GaAs, Si_{Ga}–O_{As} center, charge +1, spin 1/2, about C1 symmetry, nucleus: As with 4 Ga at 2.44 to 2.45 Å, 2.45 Å from the atom with the most spin by DD-PBE0 on HSE06 geometries (remark: this charge is never the stable one; the isotropic part lacks core polarization) => A_iso(⁷⁵As) 69.7 MHz, ⁷⁵As anisotropic hyperfine constant b (A∥ = a + 2b) 20.0 MHz